First-principles data

r2SCAN+rVV10 predicts that a gain peak (mostly the antisymmetric C-H stretch of CH3 bonded to Si) in the infrared difference spectrum (after less before, reacting groups only, field normal to the surface, 20 cm-1 line width) of the step O-H* + SiMe3(NMe2) → O-SiMe3* + HNMe2 on Si(100)-(2×1), with one OH and one H on each dimer, and every OH on the same side of the row (1.2 nm² cell) (remark: not checked against measurements; this method's intensities are noisy on Si and Ge, and weak ones by twofold or more; the product may have lower forms) has an infrared intensity gained (per cell, as that of one line of the same height) of 18 km/mol.